Within r2SCAN+rVV10, monoclinic CaH2P2O7 (space group C2/c) is found to have a density of 2.55 g/cm3, an energy above the convex hull of competing phases of -3 meV atom⁻¹ and a cohesive energy (E_coh) of 5.19 eV/atom. Within r²SCAN, cubic ZrRaO3 (space group Pm-3m) is found to have a density of 7.93 g/cm3, an energy above the convex hull of competing phases of -53 meV atom⁻¹ and a cohesive energy (E_coh) of 6.65 eV/atom. Within GGA-PBEsol, monoclinic Al2Zn4Sr3 (space group C2/m) is found to have a density of 4.44 g/cm3, an energy above the convex hull of competing phases of 23 meV atom⁻¹ and a DOS at the Fermi level of 0.59 per eV per atom. CsLiBrCl (space group P4/nmm) was studied in r2SCAN+rVV10, where its density equals 3.57 g/cm3, its energy above the convex hull of competing phases equals 27 meV atom⁻¹ and its cohesive energy (E_coh) equals 3.36 eV/atom. Within r²SCAN, hexagonal GaFeMn (space group P63/mmc) is found to have a density of 7.50 g/cm3, an energy above the convex hull of competing phases of 72 meV atom⁻¹, a cohesive energy (E_coh) of 3.68 eV/atom and a DOS at the Fermi level of 0.22 per eV per atom. Within r2SCAN+rVV10, tetragonal Pt2Sc3 (space group I4/mmm) is found to have a density of 9.31 g/cm3, an energy above the convex hull of competing phases of 91 meV atom⁻¹, a cohesive energy (E_coh) of 6.02 eV/atom and a DOS at the Fermi level of 0.52 per eV per atom. Within r²SCAN, Mg3Zn2Ga3 (space group Cmcm) is found to have a density of 4.73 g/cm3, an energy above the convex hull of competing phases of 38 meV atom⁻¹, a cohesive energy (E_coh) of 2.20 eV/atom and a DOS at the Fermi level of 0.29 per eV per atom. Within r²SCAN, cubic InPtGe (space group F-43m) is found to have a density of 10.53 g/cm3, an energy above the convex hull of competing phases of 57 meV atom⁻¹, a cohesive energy (E_coh) of 4.40 eV/atom and a DOS at the Fermi level of 0.32 per eV per atom. Within r²SCAN, β-V2Mg2O7 is found to have a density of 3.28 g/cm3, an energy above the convex hull of competing phases of 9 meV atom⁻¹ and a cohesive energy (E_coh) of 5.74 eV/atom. In experiments on it, the density is 3.1 g/cm³ (triclinic). Within r²SCAN, orthorhombic Rh2Ni (space group Immm) is found to have a density of 11.40 g/cm3, an energy above the convex hull of competing phases of 41 meV atom⁻¹, a cohesive energy (E_coh) of 5.14 eV/atom and a DOS at the Fermi level of 1.39 per eV per atom. tetragonal Al2Fe5B (space group I4/mcm) was studied in r²SCAN, where its density equals 6.29 g/cm3, its energy above the convex hull of competing phases equals 140 meV atom⁻¹, its cohesive energy (E_coh) equals 4.69 eV/atom and its DOS at the Fermi level equals 0.48 per eV per atom. Zr2SnSi3 (space group C2221) was studied in r²SCAN, where its density equals 5.87 g/cm3, its energy above the convex hull of competing phases equals 223 meV atom⁻¹, its cohesive energy (E_coh) equals 5.21 eV/atom and its DOS at the Fermi level equals 0.32 per eV per atom.